With HSE06, we obtain for Pt on the Mg site (Pt$_{Mg}$) in magnesium monoxide (MgO) (total spin moment of 0 μB in the +2 charge state and 1 μB in the +1 charge state) a mass-weighted displacement ΔQ between the charge states (+2/+1) of 1.64 amu^½ Å and a largest displacement of an atom between the charge states (+2/+1) of 0.24 Å.
With DD-PBE0 on HSE06 geometries, we obtain for Re on the Al site (Re$_{Al}$) in aluminium nitride (AlN) (charge -1, spin 5/2, about C3v symmetry, nucleus: Al with 4 N at 1.88 to 1.90 Å, 5.3 Å from the atom with the most spin, mean of 6 alike) (remark: the isotropic part lacks core polarization) an isotropic ²⁷Al hyperfine coupling a of 1.43 MHz and an axial ²⁷Al hyperfine coupling b (A∥ = a + 2b) of 0.19 MHz.
Calculations on an O atom (in C12H28HfO4; bonded to C and Hf, and to Si of the surface) of reacted Hf(OiPr)4 (split into C9H21HfO3 (on O) and C3H7O (on Si)) on a-SiO$_{2}$ (4.1 Si-CH$_{3}$/nm²) (adsorbed at a surface density of 0.34 × 10¹⁴ per cm²) with PBEsol ΔSCF on r2SCAN+rVV10 geometries (remark: its lab check passed, but had no case like this; one small patch, and a learned potential made the glass; other products may be lower) yield a core-level O 1s binding energy (from the vacuum level of the adsorbate-free surface, calibrated to one measured line) of 537.63 eV and a core-level O 1s binding-energy shift (relative to the substrate's own line) of 0.33 eV.
With r²SCAN, we obtain for V_O–H complex near the a-Al$_{2}$O$_{3}$/a-InGaZnO$_{4}$ interface (in the amorphous InGaZnO$_{4}$, 2.5 Å away from interface 2) (remark: one site in one model; the defect moves or rebonds away from this site; a lower state of another sort isn't counted; a lower structure may be missing; the passivant doesn't stay bonded at the defect; includes a wider rearrangement of the stack; not checked against measurements) a binding energy (positive if bound) relative to interstitial H 4.7 Å into the amorphous InGaZnO4 (Fermi level at the VBM of amorphous InGaZnO4) of -0.75 eV, a binding energy (positive if bound) relative to interstitial H 4.7 Å into the amorphous InGaZnO4 (Fermi level at mid-gap of amorphous InGaZnO4) of -0.75 eV and a binding energy (positive if bound) relative to interstitial H 4.7 Å into the amorphous InGaZnO4 (Fermi level at the CBM of amorphous InGaZnO4) of -0.75 eV.
With r2SCAN+rVV10, we obtain for the etch step (*Ge)Ge(OH)3 + H(g) → *Ge• + GeH(OH)3(g) (H• breaking the last Ge-Ge back bond) on Ge(111), with one H on each top Ge atom (1.25 nm² cell) (remark: not checked against measurements) a reaction energy (from the separated reactants to the separated products) of -0.85 eV, a reaction energy (from the separated reactants to the adsorbed products, before desorption) of -1.19 eV and a desorption energy of the gaseous product of 0.35 eV.
With binary-encounter-Bethe (BEB) theory on G0W0 levels//ωB97X-D3(BJ), we obtain for gaseous S(O)H2 (name: dihydridooxosulfur) (remark: not checked against measurements) a total electron-impact ionization cross section at 100 eV of 5.73 Å², a total electron-impact ionization cross section at 200 eV of 4.65 Å², a total electron-impact ionization cross section at 500 eV of 2.77 Å² and a total electron-impact ionization cross section at 1000 eV of 1.69 Å².
With rev-vdW-DF2, we obtain for dissociation of adsorbed Al(CH$_{3}$)ClF into Al(CH$_{3}$)F* and Cl* on Al-terminated ZrAl$_{3}$(110) (D0₂₃ structure) (remark: this method missed its lab check) an activation barrier from the adsorbed reactant of 0.14 eV and an energy of the transition state relative to the gas-phase reactant of -1.85 eV.
With HISS, we obtain for interstitial Al in α-Al2O3 (R-3c) (net spin 0 μB at charge -1 and 1 μB at charge -2, in a metastable form at charge -1) (remark: a lower electronic state was found; such values missed their lab check) a relaxation energy (charge -1, from the geometry of charge -2) of 2.13 eV, a Huang Rhys factor (charge -1, from the geometry of charge -2) of 44, an effective phonon energy (charge -1, along the -1/-2 configuration coordinate) of 43 meV, an effective phonon energy (charge -2, along the -1/-2 configuration coordinate) of 52 meV and an emission width at 0 K (hole capture at charge -2) of 0.66 eV.